Calculated properties

With DFT (r2SCAN), we obtain for Fe4Ga3Ge (R3) an atomic volume of 13 Å³/atom.
Calculations on Ga4PAs3 (Amm2) with optB88-vdW yield an atomic volume of 23 Å³/atom.